Compound  Case  Functional  Remark  Thermodynamically stable charge state with E_F at the valence band maximum of amorphous La₂O₃ [e]  q(E_F = E_CBM), a-La₂O₃ [e]
missing O atom with 2 F atoms added, near the boundary of amorphous La₂O₃ on amorphous SiO₂  d_int = 1.8 Å (in a-La₂O₃, from interface #1)  TASK  one site in one model; shallow levels aren't counted; includes a wider rearrangement of the stack  2  0.00